Calculated properties

DFT-LDA gives AgInSnTe4 (I-4) a calculated widest gap near the Fermi level of 0.430 eV and a calculated gap between filled and empty levels of 0.430 eV.
SevenNet-l3i5 (machine-learned potential) gives the (10-11) surface of PdNi2Si4 (R-3m) (12.6 Å film) a surface energy of 1.04 J/m2.
DFT (PBEsol) predicts that V2Ti2O7 (P-1) has a volume of 11.7 Å³/atom.
DFT (PBEsol) gives a substitutional Li impurity at the Mo site in α-molybdenum diboride (1/18 substitution) a density of states within about 0.4 eV of the Fermi level of 0.458 states/eV per atom.
DFT (PBEsol) gives manganese aluminum (MnAl) (Pm-3m) a magnetic moment of 0.93 μB/atom.
DD-RSH-CAM gives a neutral Ag-on-La antisite defect in CaLaAgSe3 (Cmcm) (36-atom supercell) (remark: doubtful: the cell's symmetry or starting geometry may have kept it from a lower structure) a calculated widest gap near the Fermi level of 1.270 eV and a calculated gap between filled and empty levels of 1.008 eV.
HSE06 hybrid DFT gives a substitutional Hf impurity at the Ti site (next to 8 Ir and 4 Ti) in Ti5MnIr6 (P2/m) (1/10 substitution) (remark: not the ground state) a density of states within about 0.4 eV of the Fermi level of 0.316 states/eV per atom, a spin polarisation near the Fermi level of -0.57 %, a net spin moment of the cell of 9.932 μB and a largest spin moment on one atom of 4.283 μB.
PBEsol+D3(BJ) predicts that the neutral Cd vacancy in Cs2Cd2SPo2 (C2/m) (vs. pure elements, 28 atoms/cell) (remark: doubtful: it includes the strain energy of another functional's geometry) has a formation energy of 2.31 eV.
DFT-LDA predicts that an isolated sheet of Ga4Se3S (Pmc2_1) (N = 2 layers) (remark: doubtful) has an electron affinity of 4.35 eV.
HISS predicts that the (001) surface plane of FeCoNi (Pnma) (3.7-Å-thick slab) has a calculated band gap of 0.00 eV.
GAM predicts that the neutral Se vacancy (next to 2 Sn and 1 Ti) in a sheet of TiSnS3Se (36-atom supercell) (remark: doubtful) has an electron affinity of 5.40 eV.
r2SCAN meta-GGA predicts that KRbCl4F2 (P4/mmm) has an electron effective mass of 0.56 m_e.